{"compound": "LaIrAs", "space_group": "P63/mmc", "method": "r²SCAN", "bulk modulus [GPa]": 119}
{"compound": "MgSn2Bi", "space_group": "P21/m", "method": "r2SCAN+rVV10", "states at Fermi level with spin-orbit coupling [per eV per atom]": 0.34}
{"compound": "Sr2BiInSe5", "space_group": "Cmc2_1", "method": "r2SCAN+rVV10", "electron mass (along a) [m_e]": 0.16, "electron mass (along c) [m_e]": 0.27, "electron mass (along b) [m_e]": 0.49}
{"compound": "NpI4", "space_group": "C2/c", "method": "r2SCAN+rVV10", "formation energy [eV/atom]": -1.09}